First-principles data

Within r²SCAN, BaCu2Sb2 (space group I4/mmm) is found to have an electrons per atom (filled shells, Ba 5p) of 6.0, a band centre from the Fermi level (filled shells, Ba 5p) of -14.00 eV, an electrons per atom (filled shells, Cu 3d) of 9.8, a band centre from the Fermi level (filled shells, Cu 3d) of -3.25 eV, an electrons per atom (filled shells, Sb 5s) of 1.7 and a band centre from the Fermi level (filled shells, Sb 5s) of -9.84 eV. Within r2SCAN+rVV10, AgSn$_{4}$Se$_{5}$ (space group I4/m, tetragonal) is found to have an electrons per atom (filled shells, Ag 4d) of 9.9, a band centre from the Fermi level (filled shells, Ag 4d) of -3.73 eV, an electrons per atom (filled shells, Sn 5s) of 1.8, a band centre from the Fermi level (filled shells, Sn 5s) of -6.10 eV, an electrons per atom (filled shells, Sn 5p) of 1.8 and an electrons per atom (filled shells, Se 4p) of 4.5. Within r²SCAN, Al2B24C (space group Pnn2) is found to have an electrons per atom (filled shells, Al 3p) of 1.2, an electrons per atom (filled shells, B 2p) of 2.3, a band centre from the Fermi level (filled shells, B 2p) of -7.51 eV, an electrons per atom (filled shells, C 2p) of 3.4 and a band centre from the Fermi level (filled shells, C 2p) of -6.91 eV. AgLa3N (space group Cmcm) was studied in r2SCAN+rVV10, where its electrons per atom (filled shells, N 2p) equals 3.9 and its band centre from the Fermi level (filled shells, N 2p) equals -3.09 eV.